In2VBr4 (space group Pbam) by r2SCAN+U+rVV10 → mean Bader basin volume (In) 32.0 Å³, mean Bader basin volume (V) 12.4 Å³, mean Bader basin volume (Br) 32.7 Å³
MgIr2Al (space group P4/mmm) by r²SCAN → mean Bader basin volume (Mg) 4.7 Å³, mean Bader basin volume (Ir) 23.5 Å³, mean Bader basin volume (Al) 4.2 Å³
C18H6Br2Cl6N (space group P-1) by r2SCAN+rVV10 → mean Bader basin volume (C) 9.7 Å³, mean Bader basin volume (H) 6.3 Å³, mean Bader basin volume (N) 16.2 Å³, mean Bader basin volume (Br) 35.6 Å³, mean Bader basin volume (Cl) 30.1 Å³
C4H6N2OS (space group P212121) by r2SCAN+rVV10 → mean Bader basin volume (C) 10.0 Å³, mean Bader basin volume (H) 5.3 Å³, mean Bader basin volume (O) 18.5 Å³, mean Bader basin volume (N) 14.8 Å³, mean Bader basin volume (S) 16.0 Å³
Zr2CSb (space group P63/mmc) by r²SCAN → mean Bader basin volume (Zr) 13.8 Å³, mean Bader basin volume (C) 15.5 Å³, mean Bader basin volume (Sb) 28.9 Å³
SrPdGaGe2 (space group I-4m2) by r²SCAN → mean Bader basin volume (Sr) 18.5 Å³, mean Bader basin volume (Pd) 21.5 Å³, mean Bader basin volume (Ga) 17.3 Å³, mean Bader basin volume (Ge) 21.7 Å³
MnCo3C (space group Pm-3m) by r²SCAN → mean Bader basin volume (Mn) 11.4 Å³, mean Bader basin volume (Co) 11.1 Å³, mean Bader basin volume (C) 8.1 Å³
PaZrMoO6 (space group P-31c) by r2SCAN+U → mean Bader basin volume (Pa) 15.8 Å³, mean Bader basin volume (Zr) 10.2 Å³, mean Bader basin volume (Mo) 13.5 Å³, mean Bader basin volume (O) 13.2 Å³
RbInS2 (space group C2/c) by r2SCAN+rVV10 → mean Bader basin volume (Rb) 28.2 Å³, mean Bader basin volume (In) 18.8 Å³, mean Bader basin volume (S) 35.3 Å³
Y5In2O (space group Pnma) by r²SCAN → mean Bader basin volume (Y) 20.8 Å³, mean Bader basin volume (In) 43.1 Å³, mean Bader basin volume (O) 13.6 Å³
Rh2IrPd (space group R-3m) by r²SCAN → mean Bader basin volume (Rh) 13.8 Å³, mean Bader basin volume (Ir) 14.5 Å³, mean Bader basin volume (Pd) 14.4 Å³
La3Pt2Zn2Si4 (space group Immm) by r²SCAN → mean Bader basin volume (La) 21.2 Å³, mean Bader basin volume (Pt) 26.8 Å³, mean Bader basin volume (Zn) 15.8 Å³, mean Bader basin volume (Si) 19.4 Å³
Rh3Sn2Sb2 (space group P21/c) by r²SCAN → mean Bader basin volume (Rh) 19.3 Å³, mean Bader basin volume (Sn) 20.7 Å³, mean Bader basin volume (Sb) 23.6 Å³
C12H10Co2O11S2 (space group C2/c) by r2SCAN+rVV10 → mean Bader basin volume (Co) 9.1 Å³, mean Bader basin volume (H) 3.6 Å³, mean Bader basin volume (C) 8.8 Å³, mean Bader basin volume (O) 15.5 Å³, mean Bader basin volume (S) 22.2 Å³
CaNi3Sn2 (space group P6_3/mmc) by r²SCAN → mean Bader basin volume (Ca) 14.8 Å³, mean Bader basin volume (Ni) 15.1 Å³, mean Bader basin volume (Sn) 24.9 Å³
PdRhTe (space group P2_1/m) by r²SCAN → mean Bader basin volume (Pd) 17.6 Å³, mean Bader basin volume (Rh) 15.5 Å³, mean Bader basin volume (Te) 20.3 Å³